Calculated properties

r2SCAN gives Pt₅PdZn₄ (110) (space group P4/mmm, no. 123) (thickness t = 7.9 Å) an average nearest-neighbor distance ⟨dNN⟩ of 2.617 Å, a film thickness t from the outermost nuclear positions of 6.241 Å and a minimum interatomic distance of 2.545 Å.